Task: estimate the HSE result for a neutral vanadium monovacancy (v_V) (site 1 of 5) in V₁₁Mo (Immm) (24-atom host supercell, Mo-rich regime) (remark: doubtful: it includes the strain energy of another functional's geometry).
Answer: E_form 2.90 eV

Task: estimate the GGA-PBEsol result for a neutral nitrogen monovacancy (VN) (next to 4 In) in In₄Al₂N₅As (Cm) (supercell size: 36 atoms, reference: pure elements).
Answer: E_form 1.41 eV

Task: estimate the rMS-RPBEl result for a neutral gallium monovacancy (VGa) (site 4 of 4) in Ga₂AlP₂As (Pmm2) (supercell size: 24 atoms, reference: pure elements) (remark: doubtful: it includes the strain energy of another functional's geometry).
Answer: E_form 4.49 eV

Task: estimate the TM result for a neutral yttrium monovacancy (VY) in YAgS₂ (C2/m) (supercell size: 32 atoms, reference: pure elements) (remark: doubtful: it includes the strain energy of another functional's geometry).
Answer: E_form 8.48 eV

Q: What does r²SCAN+SOC give for neutral interstitial carbon (Cᵢ) in La₂IrPt₃Si₄ (P4̄m2) (supercell size: 40 atoms, reference: pure elements) (remark: doubtful: it includes the strain energy of another functional's geometry)?
A: The E_form is 2.55 eV.

Task: estimate the LDA result for a neutral selenium monovacancy (VSe) (site 2 of 2) in Cr₄SnSe₈ (R3̄m) (supercell size: 26 atoms, reference: pure elements) (remark: doubtful: it includes the strain energy of another functional's geometry).
Answer: E_form 1.80 eV

Q: What does LDA give for neutral antisite silicon on the magnesium sublattice (SiMg) in MgRuCoSi (F4̄3m) (supercell size: 32 atoms, reference: pure elements)?
A: The E_form is -2.16 eV.

Q: What does MS1 give for neutral antisite bismuth on the hafnium sublattice (BiHf) in Hf₆PtBi (Pm3̄) (supercell size: 32 atoms, reference: pure elements) (remark: doubtful: it includes the strain energy of another functional's geometry)?
A: The E_form is 0.79 eV.